DFT results

[PBEsol on r2SCAN geometries] NiAl (Pm-3m), Al vacancy at the antiphase boundary on (112), with a shift of 1/2[11-1] (remark: not checked against measurements; may be too low, as whole planes slid): ΔE_seg (site adjacent to the fault plane, nearest position, negative = segregation favored) = -0.915 eV
[r²SCAN] BN (F-43m), Mn on B's site at the coherent twin boundary on (111), rotational twin, charge state -1 (remark: not checked against measurements): dopant segregation energy at the site closest to the fault plane, taken from the side of the polar fault with the lower dopant energy, negative values meaning segregation is favored = -0.112 eV, dopant segregation energy at the most favorable site near the fault, taken from the side of the polar fault with the lower dopant energy, negative values meaning segregation is favored = -0.169 eV
[RPBE on r2SCAN geometries] Mo (Im-3m), P on Mo's site at the coherent twin boundary on (112) (remark: not checked against measurements): ΔE_seg (site adjacent to the fault plane, nearest position, negative = segregation favored) = -0.125 eV, minimum segregation energy among sites near the fault, negative if attractive = -0.414 eV
[PBEsol on r2SCAN geometries] W (Im-3m), Be on W's site at the top of the slip by 1/2[11-1] on (112) (remark: not checked against measurements; the reference site may not be converged): ΔE_seg (site adjacent to the fault plane, nearest position, negative = segregation favored) = -0.942 eV
[PBEsol on r2SCAN geometries] Al (Fm-3m), Ca on Al's site at the top of the slip by 1/6[11-2] on (111) (remark: not checked against measurements): ΔE_seg (site adjacent to the fault plane, nearest position, negative = segregation favored) = -0.268 eV
[PBEsol on rescaled r2SCAN geometries (VASP)] SiC (P63mc), interstitial Li at the quadruple Shockley stacking fault (4,4) on (0001), 4H polytype, Zhdanov numbers counted towards the Si face, charge +1 (remark: not checked against measurements; uncertain by about 0.01 eV from the potential step across the fault): energy of segregation from the guest's lower-energy side of the polar fault to its preferred site within or next to the fault (negative when bound) = 0.063 eV
[PBEsol on rescaled r2SCAN geometries (VASP)] InP (F-43m), C on P's site at the coherent twin boundary on (111), rotational twin, charge state -1 (remark: not checked against measurements; uncertain by about 0.005 eV from the potential step across the fault): dopant segregation energy at the site closest to the fault plane, taken from the side of the polar fault with the lower dopant energy, negative values meaning segregation is favored = 0.023 eV, dopant segregation energy at the most favorable site near the fault, taken from the side of the polar fault with the lower dopant energy, negative values meaning segregation is favored = 0.012 eV
[r²SCAN] Ru (P63/mmc), W on Ru's site at the I1 stacking fault on (0001) (remark: not checked against measurements; the reference site may not be converged): ΔE_seg (site adjacent to the fault plane, nearest position, negative = segregation favored) = -0.059 eV
[RPBE on rescaled rev-vdW-DF2 geometries] Si-terminated MnP-type RhSi(011) with Sb substituted for one Rh atom 0.5 Å below the surface, unit cell with b < a < c, Sb leaves the site during geometry optimization (remark: the same calculation in rev-vdW-DF2 missed its lab check on pure metals; metastable, as the impurity lies lower away from the site; reference state: a whole plane shifted sideways, so it may depend on the slab's size; reference state: metastable, as a structure with a displaced host atom lies lower): energy change on moving the impurity to this site from an equivalent site 3.3 Å below the surface = -1.97 eV
[r2SCAN (VASP)] Ge (P63/mmc), Se on Ge's site at the I3 (T2) stacking fault on (0001), q = 0 (remark: not checked against measurements): ΔE_seg (site adjacent to the fault plane, nearest position, negative = segregation favored) = 0.119 eV, minimum segregation energy among sites near the fault, negative if attractive = 0.052 eV, Δγ per 1% of sites (dilute random solution estimate) = 8.0 mJ/m²
[PBEsol on r2SCAN geometries] Cu (Fm-3m), Cl on Cu's site at the intrinsic stacking fault on (111) (remark: not checked against measurements): ΔE_seg (site adjacent to the fault plane, nearest position, negative = segregation favored) = -0.132 eV
[PBEsol on r2SCAN geometries] Ir (Fm-3m), Cr on Ir's site at the intrinsic stacking fault on (111) (remark: not checked against measurements; this method finds another magnetic state): ΔE_seg (site adjacent to the fault plane, nearest position, negative = segregation favored) = -0.213 eV
[r²SCAN] GaSb (F-43m), interstitial Li at the intrinsic stacking fault on (111), q = +1 (remark: not checked against measurements): minimum segregation energy over sites in the planar fault, for the side of the polar fault on which the defect has the lower energy, negative if bound to the fault = -0.003 eV, dopant segregation energy at the most favorable site near the fault, taken from the side of the polar fault with the lower dopant energy, negative values meaning segregation is favored = -0.008 eV
[RPBE on r2SCAN geometries] Au (Fm-3m), Si on Au's site at the top of the slip by 1/6[11-2] on (111) (remark: not checked against measurements): ΔE_seg (site adjacent to the fault plane, nearest position, negative = segregation favored) = -0.073 eV
[r²SCAN] Hf (P63/mmc), Zn on Hf's site at the I2 stacking fault on (0001) (remark: not checked against measurements): ΔE_seg (site adjacent to the fault plane, nearest position, negative = segregation favored) = -0.188 eV
[RPBE on rescaled rev-vdW-DF2 geometries] Ni-terminated δ-Ni2Si(100) with Mg substituted for one Si atom 3.1 Å below the surface, cell edges b₀ < a₀ < c₀ (remark: the same calculation in rev-vdW-DF2 missed its lab check on pure metals): energy change on moving the impurity to this site from an equivalent site 3.5 Å below the surface = 0.10 eV
[HSE06 on r2SCAN geometries] GaN (P63mc), S on N's site at the extrinsic stacking fault on (0001), q = +1 (remark: not checked against measurements): dopant segregation energy at the site closest to the fault plane, taken from the side of the polar fault with the lower dopant energy, negative values meaning segregation is favored = 0.124 eV, dopant segregation energy at the most favorable site near the fault, taken from the side of the polar fault with the lower dopant energy, negative values meaning segregation is favored = -0.029 eV
[HSE06 on r2SCAN geometries (VASP)] Si (P63/mmc), In on Si's site at the I3 (T2) stacking fault on (0001), q = -1 (remark: not checked against measurements): ΔE_seg (site adjacent to the fault plane, nearest position, negative = segregation favored) = 0.025 eV
[r²SCAN] Ti (P63/mmc), P on Ti's site at the I2 stacking fault on (0001) (remark: not checked against measurements): ΔE_seg (site adjacent to the fault plane, nearest position, negative = segregation favored) = -0.376 eV
[HSE06 on r2SCAN geometries] AlAs (F-43m), O on As's site at the intrinsic stacking fault on (111), q = +1 (remark: not checked against measurements): dopant segregation energy at the site closest to the fault plane, taken from the side of the polar fault with the lower dopant energy, negative values meaning segregation is favored = -0.019 eV, dopant segregation energy at the most favorable site near the fault, taken from the side of the polar fault with the lower dopant energy, negative values meaning segregation is favored = -0.050 eV
[r²SCAN] Rh (Fm-3m), Nb on Rh's site at the intrinsic stacking fault on (111) (remark: not checked against measurements): ΔE_seg (site adjacent to the fault plane, nearest position, negative = segregation favored) = -0.191 eV
[PBEsol on r2SCAN geometries] Zr (P63/mmc), Hf on Zr's site at the I2 stacking fault on (0001) (remark: not checked against measurements): ΔE_seg (site adjacent to the fault plane, nearest position, negative = segregation favored) = 0.016 eV, minimum segregation energy among sites near the fault, negative if attractive = 0.004 eV
[RPBE on r2SCAN geometries] Si2Ti (Fddd), Ga on Ti's site at the stacking fault on (001), R = 1/4[110], b < a < c setting (remark: not checked against measurements): ΔE_seg (site adjacent to the fault plane, nearest position, negative = segregation favored) = -0.268 eV
[PBEsol on rescaled r2SCAN geometries (VASP)] Al3Sc (Pm-3m), Cu on Al's site at the antiphase boundary on (111), one half-crystal displaced by 1/2[1-10] relative to the other (remark: not checked against measurements): ΔE_seg (site adjacent to the fault plane, nearest position, negative = segregation favored) = 0.265 eV, minimum segregation energy among sites near the fault, negative if attractive = 0.158 eV